GGA-PBEsol run on ZnSiN2 (R3m) finished: mean electron effective mass = 0.23 electron masses
GGA-PBE run on LaScNb₂O₈ (No. 5) finished: mean electron effective mass = 1.44 electron masses
optB88-vdW run on scheelite SrWO₄ (No. 88), uniaxial strain ε = +1.2% along [001] finished: mean electron effective mass = 2.96 electron masses
GGA-PBEsol run on Sr2CaMoO6 (Fm-3m) finished: mean electron effective mass = 0.85 electron masses
PW91 run on CaCdSSe (No. 25) finished: mean electron effective mass = 0.23 electron masses
GGA-PBE run on YAlO₃ (No. 160) finished: mean electron effective mass = 0.41 electron masses
GGA-PBE run on Sn2Ge2SeTe3 (Cm), +1.5% uniaxial strain along [001] (remark: doubtful: the gap is so narrow that the bands may be inverted) finished: mean electron effective mass = 0.17 electron masses
r²SCAN+rVV10 run on ordered Si₁.₅Ge₁.₅N₄ (No. 9) finished: mean electron effective mass = 0.38 electron masses
PBEsol+D3 run on 1T-SnSSe, uniaxial strain ε = +1.2% along [11-20] finished: mean electron effective mass = 0.27 electron masses
rev-vdW-DF2 run on Ge₂As₂Te₅ (No. 164), +1.6% (0001) biaxial strain, out-of-plane dimension fixed (remark: doubtful: the gap is so narrow that the bands may be inverted) finished: mean electron effective mass = 0.07 electron masses
BLYP run on In₂Ga₃AlN₆ (No. 8) finished: mean electron effective mass = 0.13 electron masses
r2SCAN meta-GGA run on Mg₂TiGeO₆ (No. 146), pressurized to 15 GPa finished: mean electron effective mass = 1.78 electron masses
MS2 run on chalcopyrite ZnSiAs₂ finished: mean electron effective mass = 0.34 electron masses
GGA-PBEsol run on ordered Sr₀.₅Ca₀.₅HfO₃ (No. 25) finished: mean electron effective mass = 0.74 electron masses
GGA-PBEsol run on LaSc4InN6 (C2/m) finished: mean electron effective mass = 0.44 electron masses
r²SCAN+rVV10 run on Bi₂In₄SeTe₈ (No. 8) (remark: doubtful: the gap is so narrow that the bands may be inverted) finished: mean electron effective mass = 0.18 electron masses
GGA-PBEsol run on ScPb₂TaO₆ (No. 25) finished: mean electron effective mass = 0.32 electron masses
GGA-PBE run on ordered Hg₀.₅Mg₀.₅Te (No. 186) (remark: doubtful: the gap is so narrow that the bands may be inverted) finished: mean electron effective mass = 0.03 electron masses
GGA-PBEsol run on ordered Rb₀.₅Li₀.₅NbO₃ (No. 155) finished: mean electron effective mass = 0.46 electron masses
DFT-LDA run on CaZn₃O₄ (No. 121), uniaxial strain ε = +1% along [100] finished: mean electron effective mass = 0.27 electron masses
GGA-PBE run on ordered Hf₀.₅Ti₀.₅O₂ (No. 109) (remark: doubtful) finished: mean electron effective mass = 1.39 electron masses
LDA+SOC run on 2H-WSe₂ finished: mean electron effective mass = 0.44 electron masses
DFT-LDA run on ordered Hf₀.₇₅Zr₀.₂₅O₂ (No. 38) finished: mean electron effective mass = 0.82 electron masses
r2SCAN meta-GGA run on ordered AgCl₀.₂₅I₀.₇₅ (No. 156) finished: mean electron effective mass = 0.27 electron masses